DFT results

DFT (r2SCAN) predicts that Sc4MgAg3 (space group #47) has a shear modulus of 33.6 GPa, a Young's modulus of 88.1 GPa, a Poisson ratio of 0.31, a density of 5.32 g/cm³, a hydrostatic bulk modulus of 76.9 GPa and a universal anisotropy index of 1.3.